LDA on r²SCAN+rVV10 geometries run on (0001) slab of AlN in the wurtzite structure between the MoO2 faces of shorted SrMoO3(001) electrodes, 8 cation planes thick, cubic perovskite SrMoO3 strained to fit the film, single domain (remark: the same calculation in HSE06 missed its lab check; an electrode reconstructed; an interface reacted; sensitive to spin) finished: electron Schottky barrier height with polarization pointing away from the interface = 3.16 eV, electron injection barrier at the electrode to which the polarization points = 1.97 eV, p-type SBH (polarization away from the interface) = 1.12 eV, hole barrier Φh at the interface with positive bound polarization charge = 2.32 eV
r²SCAN with HSE06 band edges run on rutile germanium dioxide, Hf at the Ge position (HfGe), Δμi = 0 for all elements, relative to the elemental phases (remark: not checked against measurements) finished: defect formation energy E^f for a mid-gap Fermi level = -4.67 eV, most stable charge state with the Fermi level at midgap = 0.00 e
rev-vdW-DF2 run on Al(CH3)BrCl adsorbed on Al-terminated γ-TiAl(110) (remark: this method missed its lab check on binding energies) finished: harmonic ΔG_ads at 200 °C, 10 Pa = -0.42 eV, harmonic ΔG_ads at 300 °C, 10 Pa = -0.15 eV, harmonic ΔG_ads at 400 °C, 10 Pa = 0.12 eV
r2SCAN run on Ta solute at the (11-22)[1-100] symmetrical tilt grain boundary in hcp Ru, Γ = 1/0.95 atoms/nm² (remark: not checked against measurements; the host has moments that may be an artifact) finished: segregation energy to the free surface, referenced to a substitutional solute in bulk Ru, without solute migration to another surface site after cleavage (negative favours segregation) = -0.14 eV